Calculated properties

Within LDA on r2SCAN+rVV10 geometries, a substrate-free film of 3 cation layers cut parallel to (001) from crystalline TiO2 of the α-PbO2 structure type (Pbcn) (Miller indices referred to a 4.5 × 5.5 × 4.9 Å cell, clean surface) (remark: not checked against measurements; these methods wrongly put other TiO2 phases below rutile) is found to have an energy relative to bulk rutile (P42/mnm) of 783.4 meV per cation and a relative energy of the corresponding bulk phase (bulk rutile, P42/mnm, taken as zero) of -28.2 meV per cation.